Simulation summary

Q: What does B3LYP give for ZrSe3 (zirconium triselenide) (P2_1/m, No. 11) (remark: it relaxed far from the starting structure)?
A: The formation energy per atom is -1.20 eV atom⁻¹.